DFT results

compound; space group; system; theory; remark; integrated spin density summed over all Ni sites [electrons]; integrated spin density summed over all O sites [electrons]; integrated spin density summed over all Sr sites [electrons]; integrated spin density summed over all Ti sites [electrons]
tetragonal SrTiO3; I4/mcm, tetragonal; substitutional Ni on the Ti site (Ni_Ti), q = -1, S = 1/2, approximately C1 symmetry; DD-PBE0 on HSE06 geometries; some of the distortion may be the host's own; 0.89; 0.07; 0.00; 0.04